DFT results

* TiN(111) surface with a full O monolayer at bulk-continuation N sites, one in three O present as O-H, reaction O-H* + HfCl4 → O-HfCl3* + HCl, 0.93 nm² cell, gas at 10 Pa: transition-state theory on rev-vdW-DF2//r2SCAN+rVV10 (remark: this method missed its lab check on sticking probabilities; a higher saddle may lie on the way; includes a surface proton's move; other bonds change too) Arrhenius E_a of the reaction from the adsorbed state at 250 °C 0.18 eV, log10 of the rate constant from the adsorbed state in s⁻¹ at 250 °C 10.8